First-principles data

Formula  Case  Method  Result
transition state for conversion of Mo(CH2CHCH2)4 and N2H4 into Mo(CH2CHCH2)3(NH2NH) and CH3CHCH2 by homogeneous vapor-phase protonolysis  along the singlet reaction coordinate  ωB97X-D3(BJ)  r_Mo–C (breaking bond) 2.71 Å; Mo–C Mayer BO (bond being broken) 0.61; r_H–N (breaking bond) 1.37 Å; H–N Mayer BO (bond being broken) 0.33; forming Mo–N bond length 2.18 Å; forming-bond Mo-N Mayer BO 0.67
transition state of the gas-phase protolysis MoH2(EtCp)2 + HCl → MoH2(EtCp)Cl + EtCpH  singlet path; EtCpH: 1-ethylcyclopentadiene  ωB97X-D3(BJ)  r_Mo–C (breaking bond) 2.18 Å; Mo–C Mayer BO (bond being broken) 2.41; r_H–Cl (breaking bond) 2.14 Å; H–Cl Mayer BO (bond being broken) 0.16; forming Mo–Cl bond length 3.37 Å; forming-bond Mo-Cl Mayer BO 0.25
MoCl4 + Al(C2H5)3 → Mo(C2H5)Cl3 + Al(C2H5)2Cl (gas-phase ligand exchange)  -  ωB97X-D3(BJ)  new Mo–C bond length in the first product 2.06 Å; first-product Mayer bond order for the newly created Mo–C bond 1.10; Hirshfeld atomic charge of molybdenum in product 1 0.61 e; length of the newly formed Al–Cl bond in the second product 2.11 Å; MBO(Al–Cl) for the new bond in the second product 1.14; partial atomic charge of aluminum in the second product (Hirshfeld method) 0.56 e
CpMo(CO)2(allyl)(g) + BCl3(g) → CpMoCl(CO)2(g) + BCl2CH2CHCH2(g)  -  ωB97X-D3(BJ)  reacting Mo-C bond length in reactant 1 2.20 Å; Mo–C Mayer bond order in the first reactant (reacting bond) 1.98; Mo Hirshfeld charge (first reactant) 0.38 e; length of the reacting B–Cl bond in the second reactant 1.74 Å; Mayer bond order of the reacting B-Cl bond in the second reactant 1.33; B Hirshfeld charge (reactant 2) 0.16 e
reaction Mo(C3H5)(C5H5)(CO)2 + AlH(CH3)2 → MoH(C5H5)(CO)2 + Al(CH2CHCH2)(CH3)2 in the gas phase  -  ωB97X-D3(BJ)  reacting Mo-C bond length in reactant 1 2.20 Å; Mo–C Mayer bond order in the first reactant (reacting bond) 1.98; Mo Hirshfeld charge (first reactant) 0.38 e; length of the reacting Al–H bond in the second reactant 1.59 Å; Mayer bond order of the reacting Al-H bond in the second reactant 0.94; Al Hirshfeld charge (reactant 2) 0.55 e